Simulation summary

## ordered Mg0.5Cd0.25Hg0.25Se(11-20) (space group P3m1), 10.7 Å film
DFT-PBEsol results
computed energy band gap: 1.4 eV

## Ti2TaAl3 (space group Cmmm), (010) surface, 5.9 Å film
HISS results
computed energy band gap: 0.0 eV

## In2NSb (space group Pmc21)
DFT-HSE06 results
computed energy band gap: 0.0 eV

## YTi2Co2 (space group I4/mmm), (100) surface, 12.3 Å film
DFT-HSE06 results
computed energy band gap: 0.0 eV

## Ga2GeTe(110) (space group I-42d), 16.8 Å film
HISS results
computed energy band gap: 1.3 eV

## BaSr4La (space group Amm2)
DFT-HSE06 results
computed energy band gap: 0.0 eV

## MoPb3O8 (space group Immm)
DFT-HSE06 results
computed energy band gap: 0.0 eV

## ordered Mg0.5Hg0.5Se(100) (space group Pna21), 14.8 Å film
DFT-HSE06 results
computed energy band gap: 2.0 eV

## SbS2 (space group C2/m), sheet, 1 layer
HSEsol results
computed energy band gap: 2.1 eV

## WMo2CrC4 (space group Imm2)
OFR2 results
computed energy band gap: 0.0 eV

## In3GaS6 (space group P1)
HSE03 results
computed energy band gap: 2.0 eV

## RbBrF2(11-20) (space group R-3m), 4.6 Å film
HSE12s results
computed energy band gap: 5.4 eV

## Ca2AgCu2 (space group C2/c)
DFT-HSE06 results
computed energy band gap: 0.0 eV

## Hg3SSe2(010) (space group Cc), 12.8 Å film
HSEsol results
computed energy band gap: 0.9 eV

## MnFeGe (space group Pmmn), (010) surface, 3.8 Å film
DFT-HSE06 results
computed energy band gap: 0.0 eV

## CoNi2Sn4 (space group C2/m)
DFT-r2SCAN results
computed energy band gap: 0.0 eV

## Y3LuW4N12 (space group C2)
DFT-HSE06 results
computed energy band gap: 3.3 eV

## Ca2Cu3(11-20) (space group P-3m1), 8.2 Å film
v2-sregTM results
computed energy band gap: 0.0 eV

## NiPdIr4Si4 (space group C2/m)
DFT-HSE06 results
computed energy band gap: 0.0 eV

## Mg5Pd4In4 (space group I4/m)
HISS results
computed energy band gap: 0.0 eV

## Mg3Y2Cu(10-10) (space group P63/mmc), 15.2 Å film
DFT-r2SCAN results
computed energy band gap: 0.0 eV

## ordered Cs0.5Rb0.5LaO2(11-20) (space group P-6m2), 3.7 Å film
r²SCAN+D4 results
computed energy band gap: 2.4 eV

## C2N2H5Cl (space group Cmc21), freestanding sheet, 2 layers
TASK results
computed energy band gap: 5.3 eV

## YScTa2Ir4P4 (space group Pm)
DFT-HSE06 results
computed energy band gap: 1.1 eV

## LaYO3 (space group C2/m)
HISS results
computed energy band gap: 6.2 eV

## Cu2SnS3(100) (space group Cmc21), 11.4 Å film
DFT (LDA) results
computed energy band gap: 0.3 eV

## BaYPt2P2 (space group P-3m1)
HSE12s results
computed energy band gap: 0.0 eV

## YAg2Al(110) (space group Fm-3m), 9.5 Å film
DFT-PBEsol results
computed energy band gap: 0.0 eV

## CoPtCu4(10-10) (space group P-3m1), 6.7 Å film
HSE12s results
computed energy band gap: 0.0 eV

## MgZrSb, (100) film, about 11 Å thick (on the ordered crystal's own axes), with In for the outermost Mg
DFT-HSE06 results
computed energy band gap: 0.0 eV

## ScZrZn2(110) (space group Fm-3m), 4.7 Å film
DFT-HSE06 results
computed energy band gap: 0.0 eV

## Ra2BiSb3O12 (space group C2)
DFT-HSE06 results
computed energy band gap: 3.5 eV